Calculated properties

crystal  space group  method  ⟨d$_{NN}$⟩ (Al site, 5-fold coordination) [Å]
Sr2ZnCd3Al2Si2  C2  r2SCAN  2.676